Computed values

DFT (r2SCAN) predicts that LiNbO3-type PbZnO3 (space group R3c) has a calculated least direct gap of 0.22 eV.
hybrid DFT (HSE06) predicts that CsBr3 (space group Pnma, #62) has a calculated least direct gap of 3.39 eV.
hybrid DFT (HSE06) gives beta-Ga2Se3 (space group Cc) a calculated least direct gap of 2.11 eV. As measured, Ga2Se3 (Cc) has a band gap of 1.98 eV (β, 300 K, electrical).
hybrid DFT (HSE06) predicts that PdSr4O6 (space group R-3c, #167) has a calculated least direct gap of 3.32 eV.
hybrid DFT (HSE06) gives In2CdGeN4 (space group I-42m, #121) a calculated least direct gap of 1.18 eV.
HSEsol predicts that chalcopyrite AlLiTe2 has a calculated least direct gap of 2.96 eV, a density of 4.11 g/cm³ and an energy above competing phases of -55 meV/atom.
HSE06+D3 gives chalcopyrite BeSiAs2 a calculated least direct gap of 1.56 eV, a density of 4.28 g/cm³ and an energy above competing phases of -117 meV/atom.
DFT (r2SCAN) gives ZrLa2O5 (space group C2/c, #15) (no spin) a calculated least direct gap of 3.77 eV.